First-principles data

## ordered In0.8Ga0.2As (11-20) (R3m, No. 160), thickness t = 4.2 Å
SevenNet-l3i5 (machine-learned potential) results
surface energy γ: 0.37 J/m^2

## NbO10Sb2V (Pm, No. 6)
PET-MAD-S 1.6 (machine-learned potential) results
mean atomic volume: 14.6 A^3/atom

## 2H-ScCuO2 (P63/mmc), (11-20) surface, 8.1 Å film
r2SCAN+D3(BJ) results
E_vac − E_CBM: 1.72 eV

## CuPt (110) (P4/mmm, No. 123), thickness t = 3.9 Å
LDA results
work function: 5.69 eV